Calculated properties

Compound; Space group; System; Method; Remark; Result
YOs2; P63/mmc; on the lattice of ZrOs2; DFT (PBEsol); -; DOS within ~0.4 eV of EF 0.890 states/eV per atom
cubic Hf₄CN₃; Pm3̄m; -; DFT (PBEsol); doubtful; "DOS within ~0.4 eV of EF 0.258 states/eV per atom; mixing enthalpy with respect to Fm3̄m HfC and Fm3̄m HfN -38.06 meV/atom"